Simulation summary

Task: estimate the r²SCAN+rVV10 result for tetragonal (P42/nmc) HfO₂ co-doped with La on 12.5% and Si on 6.25% of the cation sites, with compensating vacancies on 3.12% of the O sites (stress-free, Hf₂₆La₄Si₂O₆₂ SQS supercell, one configuration) (remark: the tetragonal cell is distorted, and is tetragonal only on average).
Answer: cell volume per cation 34.26 Å³